DFT results

Crystal & Symmetry & Case & Theory & Remark & Result \\
\hline
Ca$_3$Au$_4$Ge$_2$ & C2/m & - & WC & - & average DOS within approximately ±0.2 eV of the Fermi level 0.451 states/eV per atom \\
Au8Ga2Sb & C2/m & (110) surface, 11.2 Å film & PBEsol & doubtful & average DOS within approximately ±0.2 eV of the Fermi level 0.312 states/eV per atom \\
CaCuO$_2$(110) surface & Cmmm & d$_{slab}$ = 18.9 Å & r2SCAN+D3(BJ)-ATM & - & average DOS within approximately ±0.2 eV of the Fermi level 0.422 states/eV per atom \\
Cr$_3$Pd$_2$(110) surface & I4/mmm & d$_{slab}$ = 3.9 Å & r²SCAN & - & average DOS within approximately ±0.2 eV of the Fermi level 1.009 states/eV per atom \\
VGa$_3$(100) surface & I4/mmm & d$_{slab}$ = 7.4 Å & WC & - & average DOS within approximately ±0.2 eV of the Fermi level 0.773 states/eV per atom \\
In2BSb3 & I-4m2 & (100) surface, 6.4 Å film & r²SCAN & - & average DOS within approximately ±0.2 eV of the Fermi level 0.188 states/eV per atom \\
SrMg$_2$InGe(100) surface & I4mm & d$_{slab}$ = 4.5 Å & HSEsol & - & average DOS within approximately ±0.2 eV of the Fermi level 0.450 states/eV per atom \\
V$_2$AuS$_4$(110) surface & Imm2 & d$_{slab}$ = 15.3 Å & r2SCAN+SOC & - & average DOS within approximately ±0.2 eV of the Fermi level 0.321 states/eV per atom \\
CsCl-type LuCd & Pm-3m & - & rMS-RPBEl & - & average DOS within approximately ±0.2 eV of the Fermi level 0.705 states/eV per atom; average band velocity magnitude at E$_F$ 5.362 10⁵ m/s \\
YSc2Pd4Zn & R-3m & - & r²SCAN & - & average DOS within approximately ±0.2 eV of the Fermi level 0.652 states/eV per atom \\
Zr$_4$Mn(101) surface & I4/m & d$_{slab}$ = 8.9 Å & v2-sregTM & - & average DOS within approximately ±0.2 eV of the Fermi level 1.101 states/eV per atom \\
SrCuNiP$_2$(100) surface & I-4m2 & d$_{slab}$ = 6.0 Å & PBEsol & doubtful & average DOS within approximately ±0.2 eV of the Fermi level 0.487 states/eV per atom \\
FePt$_2$(001) surface & I4/mmm & d$_{slab}$ = 5.7 Å & LDA+SOC & - & average DOS within approximately ±0.2 eV of the Fermi level 1.105 states/eV per atom; maximum atom-resolved spin moment 2.794 μB; maximum absolute m$_{orb}$ over all atomic sites 0.057 μB \\
V$_5$Sb$_4$(110) surface & I4/m & d$_{slab}$ = 20.7 Å & optPBE-vdW & - & average DOS within approximately ±0.2 eV of the Fermi level 0.742 states/eV per atom \\
Nb2WS4Se2 & Cm & sheet, 1 layer & HISS+SOC & - & average DOS within approximately ±0.2 eV of the Fermi level 0.458 states/eV per atom \\
Ba$_3$Sr$_2$In$_4$ & P-3m1 & - & optPBE-vdW & - & average DOS within approximately ±0.2 eV of the Fermi level 0.718 states/eV per atom \\
Co$_2$NiCu$_2$(110) surface & I4mm & d$_{slab}$ = 5.2 Å & HSE06 & doubtful: the cells may be in different spin or electronic states, so their differences needn't come from the stated change & average DOS within approximately ±0.2 eV of the Fermi level 0.242 states/eV per atom; spin polarization near E$_F$ -6.92 %; maximum atom-resolved spin moment 2.175 μB \\
Nb$_2$Si(100) surface & I4/mcm & d$_{slab}$ = 12.3 Å & r²SCAN & - & average DOS within approximately ±0.2 eV of the Fermi level 0.813 states/eV per atom \\
Hf3NbCN2 & Imm2 & (100) surface, 11.1 Å film & r2SCAN+SOC & - & average DOS within approximately ±0.2 eV of the Fermi level 0.473 states/eV per atom \\
BaRhPd$_2$Ga$_4$ & R-3m & - & r²SCAN & - & average DOS within approximately ±0.2 eV of the Fermi level 0.441 states/eV per atom \\
AuIn & - & slab model of the (001) surface, approximately 13 Å thick & HISS+SOC & doubtful & average DOS within approximately ±0.2 eV of the Fermi level 0.313 states/eV per atom \\
Hf$_5$CN$_4$(100) surface & C2/m & d$_{slab}$ = 18.5 Å & BEEF-vdW & - & average DOS within approximately ±0.2 eV of the Fermi level 0.287 states/eV per atom \\
BaInTeO$_6$(11-20) surface & P312 & d$_{slab}$ = 5.5 Å & PBEsol & - & average DOS within approximately ±0.2 eV of the Fermi level 1.276 states/eV per atom \\
In4Sn5 & C2/m & - & N12 & - & average DOS within approximately ±0.2 eV of the Fermi level 0.478 states/eV per atom \\
Hf$_4$ZrC$_2$N$_3$ & C2/m & - & PBEsol & - & average DOS within approximately ±0.2 eV of the Fermi level 0.233 states/eV per atom; modulus of rigidity (Hill average) 190.5 GPa; Young's modulus E in the Hill approximation 461.1 GPa; ν (Hill average) 0.210; longitudinal sound speed in the polycrystalline material 6.521 km s⁻¹; speed of sound (shear waves, polycrystal) 3.950 km s⁻¹ \\
Mg2RhAu & P4/mmm & (110) surface, 13.7 Å film & HSE06 & - & average DOS within approximately ±0.2 eV of the Fermi level 0.268 states/eV per atom \\
orthorhombic YFO(100) surface & - & d$_{slab}$ = 8.3 Å & PBEsol & - & average DOS within approximately ±0.2 eV of the Fermi level 0.468 states/eV per atom; spin polarization near E$_F$ -67.38 %; maximum atom-resolved spin moment 2.874 μB \\
Pd$_4$AuZn$_5$(110) surface & P4/mmm & d$_{slab}$ = 8.1 Å & r2SCAN+rVV10+SOC & doubtful & average DOS within approximately ±0.2 eV of the Fermi level 0.406 states/eV per atom \\
YGeS(101) surface & P4/nmm & d$_{slab}$ = 17.2 Å & mBEEF & doubtful & average DOS within approximately ±0.2 eV of the Fermi level 0.260 states/eV per atom \\
Ti$_4$Nb$_2$Mo & - & slab model of the (001) surface, ~12 Å thick ({11-20} of the parent hexagonal lattice), outermost Nb replaced by V & r²SCAN & - & average DOS within approximately ±0.2 eV of the Fermi level 1.431 states/eV per atom \\
ordered Hf$_{0.2}$Zr$_{0.8}$Zn & P4/mmm & - & r²SCAN & - & average DOS within approximately ±0.2 eV of the Fermi level 0.224 states/eV per atom \\
Sc$_3$NiAl$_3$Si$_2$ & - & slab model of the (10-10) surface, about 11 Å thick, orientation given in the ordered crystal's axes, with titanium in place of the outermost scandium & WC & - & average DOS within approximately ±0.2 eV of the Fermi level 0.569 states/eV per atom \\